Computed values

Compound	Case	Method	Remark	Linear lattice strain per unit dopant concentration [Å3]	Theoretical ΔEg from dopant-induced strain only [eV]
In2O3 (Ia-3) with Hf on 1.56% of the In sites (4.8×10²⁰ cm⁻³)	periodic array of neutral dopants, site beside 6 O, at the undoped r2SCAN lattice, site symmetry 2	r2SCAN	not checked against measurements; another form is close in energy, and other methods may prefer it	1.09	-0.009
In₂O₃:Sc (Ia-3, [Sc] = 4.8×10²⁰ cm⁻³, 1.56% of In sites)	supercell with periodic neutral dopants, first shell 6 O, lattice vectors of the undoped host (r2SCAN), local symmetry 2	r2SCAN	not checked against measurements; another form is close in energy, and other methods may prefer it	-0.84	0.007
P-substituted γ-InSe (R3m, 6.25% P on the Se site, 1.1×10²¹ cm⁻³)	bulk layered crystal, periodic array of neutral dopants, site beside 3 In (in its layer's lower half, along z), at the undoped r2SCAN+rVV10 lattice, site symmetry 3m	r²SCAN+rVV10	not checked against measurements; another form is close in energy, and other methods may prefer it	-3.56	-0.194